Q: What does r2SCAN+rVV10 give for wurtzite GaN co-doped with Mg (16.7% of cation sites) and Zr (16.7% of cation sites) ((0001) film at 0% biaxial strain, one quasi-random Ga32Mg8Zr8N48 cell) (remark: not checked against measurements)?
A: The ε⊥^S (static, E ⊥ c) is 10.71 and the static relative permittivity εr along c at constant strain is 13.51.

Task: estimate the r2SCAN+rVV10 result for wurtzite AlN alloyed with In at 33.3% of the cation sites ((0001) film at +3% biaxial strain, one quasi-random Al32In16N48 cell) (remark: not checked against measurements).
Answer: ε⊥^S (static, E ⊥ c) 9.83 and static relative permittivity εr along c at constant strain 11.22